Formula	Symmetry	System	Method	Computed band gap [eV]
VGa2Al8	P-1	-	HSE06	0.00
FeRhNi2(100) slab	I4/mmm	8.9 Å thick	HSE12s	0.00
PtIn5	I4/mcm	(100) surface, 3.5 Å film	HSE06	0.00
Mg5Zn	P4/mmm	-	HSE06	0.00
Sr3MgC8	Cm	-	HSE06	3.67
AuGaSe2	Pna21	(010) surface, 8.5 Å film	TASK	2.47
KGeF3	P21/m	(010) surface, 11.2 Å film	PBEsol	4.03
BeZnS2(110) slab	Pmn21	9.7 Å thick	HSE06	3.00
HfTa3Si2(110) slab	Fmm2	6.6 Å thick	HSE06	0.00
CuZnAs(0001) slab	P-3m1	14.4 Å thick	HSE06	0.00
BaPtPdAl2	Cmme	(110) surface, 8.9 Å film	HISS	0.00
Sc4PtNi3	R-3m	(11-20) surface, 8.9 Å film	HSE06	0.00
Rb2CaCl2I2	I4/mmm	(100) surface, 13.3 Å film	PBEsol	3.78
Ti4AuC2As(11-20) slab	P-6m2	6.2 Å thick	HSE06	0.00
ullmannite-type IrSbSe	P213	-	r²SCAN	1.46
NiV2Se4(010) slab	C2/m	6.7 Å thick	HISS	0.00